Computed values

formula  system  functional  remark  result
HCO on Co(0001)  -  optB88-vdW//rev-vdW-DF2  the same calculation in rev-vdW-DF2 missed its lab check  formation energy referenced to gas-phase CH4, H2O and H2 1.47 eV
an O vacancy holding one H in amorphous InGaZnO4 (cooled at 3 K/ps)  mean over 3 sites with 1 In + 1 Ga + 1 Zn around the site, Fermi level at the conduction band minimum, against ½O2 and ½H2  HSE06  a learned potential made the glass; not checked against measurements; some of its traps are shallow in r2SCAN, and may ionise in a larger cell  formation energy of the defect in the -1 charge state 4.51 eV
O-precovered Ir(111) (7.8 O per nm²) with adsorbed CH  slab cell with a surface area of 1.03 nm²  rev-vdW-DF2  this method missed its lab check on clean surfaces  formation energy w.r.t. CH4(g) + H2(g) 1.41 eV; change in E_ads with respect to the pristine surface (positive = less strongly bound) 1.00 eV
NH on Ru(0001) in the presence of 9.8 nm⁻² of preadsorbed NH  slab cell with a surface area of 1.02 nm²  RPBE//rev-vdW-DF2  the same calculation in rev-vdW-DF2 missed its lab check on clean surfaces  formation energy w.r.t. NH3(g) + H2(g) 1.01 eV; change in E_ads with respect to the pristine surface (positive = less strongly bound) 1.27 eV